First-principles data

DFT-HSE06 predicts that K4Au4Se7S [Imm2] has a calculated band gap of 1.79 eV.
r2SCAN+SOC gives Ca3Ir2Ge4 [C2/m] a calculated band gap of 0.00 eV.
r2SCAN+SOC predicts that the (101) facet of Ba5CaMg4 [P4/mmm] (d_slab = 4.2 Å) has a calculated band gap of 0.00 eV.
DFT-HSE06 predicts that the (110) facet of SrSb2 [P21/m] (d_slab = 6.4 Å) has a calculated band gap of 0.44 eV.
DFT-HSE06 gives FeCoPtNi [I-4m2] a calculated band gap of 0.00 eV.
DFT-PBEsol predicts that Zr3RuZn2 [P-3m1] has a calculated band gap of 0.00 eV.
optPBE-vdW predicts that the (110) facet of RuIr2Co [P4/mmm] (d_slab = 7.5 Å) has a calculated band gap of 0.00 eV.
HSEsol gives the (10-10) facet of Sc4Ru3Ga [R-3m] (d_slab = 6.5 Å) a calculated band gap of 0.00 eV.
rVV10 predicts that Bi4SSeTe4 [Cm] has a calculated band gap of 0.43 eV.
sX-LDA predicts that KPtO6I [P312] has a calculated band gap of 3.92 eV.
GAM predicts that Ba2Mg2P2O [I4/mmm] has a calculated band gap of 0.59 eV.
DFT-HSE06 gives the (110) facet of Sr3YZn4 [P4/mmm] (d_slab = 7.9 Å) a calculated band gap of 0.00 eV.
DFT-HSE06 predicts that the (110) facet of magnesium boron nitride [P4/mmm] (d_slab = 10.9 Å) has a calculated band gap of 1.52 eV.
DFT-HSE06 gives Pd2P [Fm-3m] a calculated band gap of 0.00 eV.
HSE06+D3 gives a sheet of La2GeI2 [R-3m] (1 layer) a calculated band gap of 0.78 eV.
DFT-HSE06 predicts that the (11-20) facet of MgYAlGe2 [P3m1] (d_slab = 4.2 Å) has a calculated band gap of 1.02 eV.